First-principles data

CH2 adsorbed on Si-terminated Mo3Si(110) precovered with 7.4 CH3 per nm², 1.35 nm² cell by rev-vdW-DF2 (remark: this method missed its lab check on clean surfaces; the layer rearranges into a lower form than its reference) => reaction energy of formation from gaseous CH4 and gaseous H2 1.52 eV, shift in adsorption energy vs. the clean surface (positive if weaker) 0.63 eV
In2O3 with an amorphous structure, reaction In-O + NH3 → In-NH2 + H-O of one molecule with one In-O bond, at one 2.1 Å bond picked for a low transition state, with the attacked In bonded to 5 O, and the leaving O to 4 In at angles of 109°, 122° and 123° to the bond by r2SCAN+rVV10 (remark: not checked against measurements; a learned potential made the glass; other bonds change too; the search is unsure in glasses with a metal; includes a lasting rearrangement of the glass) => initial-state energy (molecule next to the bond) referenced to the free gas and the bare glass 0.59 eV
the intermediate in the aqueous oxidation of the Si-Ge bond of SiH2-Ge on an edge of a ten-atom cage cut from silicon and capped with H, as on a (100) face, with Si elsewhere (a cluster model of SiGe) by HO2⁻, 3 further explicit waters, etchant at 1 mol/L, multistep oxidation; at this point: adduct by B3LYP-D4/C-PCM => d(Si–Ge) for the bond to the leaving group 2.877 Å, Si–O bond distance (new bond) 1.783 Å, bond angle between the newly attached and departing groups 178 deg
BeSe (F-43m), in tension along [110], other stresses relaxed by r²SCAN => E (small strain) 143 GPa
bulkward diffusion of H at Co(0001) (ferromagnetic), the most weakly bound atom of an adsorbed layer of 10.5 H atoms/nm² (5 per cell), with the others left on the surface, from its most stable site up to 2.15 Å deep to that 2.15 to 4.3 Å deep, no tunneling by r2SCAN+rVV10 + harmonic transition-state theory on rescaled rev-vdW-DF2 geometries and vibrations (remark: not checked against measurements) => log₁₀ rate constant (s⁻¹) at 200 °C 5.4, log₁₀ rate constant (s⁻¹) at 300 °C 6.7, log₁₀ rate constant (s⁻¹) at 400 °C 7.7
gas-phase protolysis Mo(N(CH3)2)4 + (CH3)2NNH2 → Mo(CH3N(CH3)NH)(N(CH3)2)3 + HN(CH3)2 by r2SCAN-D4//ωB97X-D3(BJ) (remark: the same calculation in ωB97M-V missed its lab check on transition metals' reaction enthalpies) => ΔHr(T = 298 K) -0.6 kJ mol⁻¹
MgZnO2 (Pmc21) with Ce on 3.12% of the Zn sites (6.6×10²⁰ cm⁻³), ordered alloy, periodic array of neutral dopants, at the undoped r2SCAN lattice, no spin-orbit coupling by LAK on r2SCAN geometries (remark: not checked against measurements) => mean energy of the minority-spin Ce f level in the conduction band (above the valence band edge) 5.47 eV, bottom of the minority-spin Ce f level in the conduction band (above the valence band edge) 4.76 eV, top of the minority-spin Ce f level in the conduction band (above the valence band edge) 6.59 eV, filling of the minority-spin Ce f level in the conduction band 0.0 %, share on Ce of the minority-spin Ce f level in the conduction band 77 %
reaction Ru(Cp)* + H* → Ru* + CpH* on Al/Ru-terminated RuAl(110) by rev-vdW-DF2 (remark: this method missed its lab check; only an estimate, as no saddle converged) => activation energy relative to the separately adsorbed reactants 2.44 eV
otherwise clean GaAs(110) at ε∥ = −3.0%, reaction CH3* + H* → CH4(g) (recombinative desorption) at two bonded surface atoms (Ga-CH3 and As-H), 1.27 nm² cell by rev-vdW-DF2//r2SCAN+rVV10 (remark: not checked against measurements) => reaction energy including product desorption -0.37 eV, reaction energy to the adsorbed products, before desorption -0.50 eV, energy required to desorb the gaseous product 0.13 eV
TiTaN2 (No. 141), O_i center, most stable site, O next to 2 Ti and 2 Ta and 4 N, O taken from H2O with release of H2 by r²SCAN (remark: not checked against measurements; the real crystal is probably full of vacancies, unlike this ideal one) => energy of solution ΔE_sol (ZPE not included) 3.22 eV, E_sol (with ZPE) 3.04 eV
the transition state in the aqueous cleavage of the Ge-H bond of GeH2(SiH3)-H (a cluster model of SiGe) by water (helped by NH3), 3 further explicit waters, etchant at 1 mol/L, direct path with no adduct; at this point: Ge-O forms, Ge-H breaks and 2 H transfers by B3LYP-D4/C-PCM => d(Ge–H) for the bond to the leaving group 2.184 Å, magnitude of the imaginary wavenumber 1126 cm⁻¹, r(Ge–O, forming) 1.913 Å, bond angle between the attacking and departing groups 174 deg
uncoated NiAl(110) substrate, ordered monolayer of the carboxylic acid C13H26O2 (R-COOH → RCOO* + ½ H2, R = dodecyl), 4.33 molecules per nm², 1 per cell by rev-vdW-DF2 (remark: this kind of calculation missed its lab check) => monolayer height, measured from the uncoated surface's highest atom to the molecules' highest atom with H omitted 14.5 Å